First-principles data

crystal, system, theory, result
gas-phase protolysis Ir(MeCp)(chd) + N2H4 → Ir(NH2NH)(chd) + MeCpH, "MeCpH: 1-methylcyclopentadiene, chd: 1,3-cyclohexadiene", ωB97X-D3(BJ), "bond length r(Ir–C) (reactant 1, reacting bond) 2.18 angstrom; first-reactant Mayer bond order for the Ir–C bond that undergoes reaction 2.12; Hirshfeld atomic charge on iridium in reactant 1 0.15 e; length of the reacting H–N bond in the second reactant 1.02 angstrom; second-reactant Mayer bond order for the H–N bond that undergoes reaction 0.99"
gaseous Ir(C2H4), name: (ethylene)iridium, ωB97X-D3(BJ), distance from central Ir to ligand C 2.029 angstrom